Simulation summary

C4H10O3Se3 (space group No. 1) by r²SCAN+D4 → magnetization M 0.00 μ_B/atom
Ba3FeO7Ru (space group No. 107) by r²SCAN+U → E_f -2.35 eV per atom